compound  space group  method  result
SrCa$_2$Ga$_3$  Cmmm  r2SCAN  incompressibility 38 GPa
PuF$_3$  P6$_3$/mmc  r2SCAN  total magnetic moment per atom 1.2 Bohr magnetons per atom
Sr2AgZn3Si4  P-4m2  r2SCAN  Fermi-level DOS projected onto Sr 4d orbitals (per eV per Sr atom) 0.29; Fermi-level DOS projected onto Ag 4d orbitals (per eV per Ag atom) 0.12; Fermi-level DOS projected onto Zn 3d orbitals (per eV per Zn atom) 0.021; Fermi-level DOS projected onto Si 3p orbitals (per eV per Si atom) 0.50
YCu$_3$Pt$_4$O$_{12}$  Im$\bar{3}$  r2SCAN+U  ΔH$_f$ -1.1 eV/atom
RbCu2(SO4)2(OH)·H2O  Cm  r2SCAN  energy above the convex hull 0.0 meV per atom; atomisation energy per atom 4.11 eV/atom; ρ 3.65 g/cc
HfTiFe4  F-43m  r2SCAN  d ln M/d ln V 1.11; modulus of hydrostatic compression 150 GPa
AgAuS  P2$_1$/m  r2SCAN+rVV10  bulk modulus divided by modulus of rigidity 3.47; longitudinal sound velocity 2.62 km/s; transverse sound velocity 1.19 km/s; average acoustic velocity 1.35 km/s; Debye characteristic temperature 143 K; minimum phonon thermal conductivity 0.36 W/m-K
C$_{10}$H$_{15}$NO$_2$S  P2$_1$  r2SCAN+rVV10  ΔH$_f$ -0.2 eV/atom
Sc$_6$RuP$_2$  P$\bar{6}$2m  r2SCAN  Ru local moment 0.05 μ_B
CaRhGa$_4$  Cmcm  r2SCAN  4d-projected electron count per Rh site in the occupied bands 8.4; occupied Rh 4d band center relative to the Fermi level -2.72 eV; 4s-projected electron count per Ga site in the occupied bands 1.2; occupied Ga 4s band center relative to the Fermi level -6.16 eV; 4p-projected electron count per Ga site in the occupied bands 2.1; occupied Ga 4p band center relative to the Fermi level -3.19 eV
MnNiP$_4$  P2/m  r2SCAN  volume per atom 13 Å^3/atom
LaY$_2$Co$_4$Ga$_2$  C2/m  r2SCAN  shear modulus of elasticity 33.0 GPa; elastic modulus (E) 87.6 GPa; Poisson's coefficient ν 0.33; ρ 6.78 g/cc; modulus of hydrostatic compression 82.5 GPa; universal anisotropy index A^U 1.3